Simulation summary

1. NaTaF6 (sodium hexafluorotantalate) (Fm-3m): SCAN (remark: doubtful) hole effective mass m_h* harmonically averaged over directions 5.234 m₀
2. Ti2Pt2AlSb (I-42d): PBEsol (remark: doubtful) hole effective mass m_h* harmonically averaged over directions 1.101 m₀
3. MgZn4Se5 (R3m): PBEsol hole effective mass m_h* harmonically averaged over directions 0.272 m₀, arithmetic mean of the Voigt and Reuss shear moduli 24.33 GPa, VRH Young's modulus 64.38 GPa, elastic constant C11 100.2 GPa, elastic constant C12 43.33 GPa
4. SnCdHg3S5 (R3m): PBEsol (remark: doubtful: the gap is so narrow that the bands may be inverted) hole effective mass m_h* harmonically averaged over directions 0.945 m₀
5. NbRuP (F-43m): r2SCAN hole effective mass m_h* harmonically averaged over directions 0.600 m₀
6. Rb3AgBr2 (I4/mmm): MS0 (remark: doubtful) hole effective mass m_h* harmonically averaged over directions 1.059 m₀
7. RbVI3 (P6_3/mmc): r2SCAN (remark: not the ground state; doubtful) hole effective mass m_h* harmonically averaged over directions 4.276 m₀
8. CuAgGe2N2O2 (Pm): mBEEF hole effective mass m_h* harmonically averaged over directions 1.077 m₀, ΔH_mix relative to CuGeNO (Pmc21) and AgGeNO (Pmc21) -7.728 meV per atom
9. BaSrAlNbO6 (F-43m): LDA (remark: doubtful) hole effective mass m_h* harmonically averaged over directions 1.133 m₀
10. Fr2Cu2TiTe4 (C222): mBEEF (remark: doubtful) hole effective mass m_h* harmonically averaged over directions 1.104 m₀
11. NaSrSeCl (R3m): WC (remark: doubtful) hole effective mass m_h* harmonically averaged over directions 1.013 m₀
12. AgIn2GaF6 (P-3m1): r²SCAN+SOC (remark: doubtful) hole effective mass m_h* harmonically averaged over directions 3.439 m₀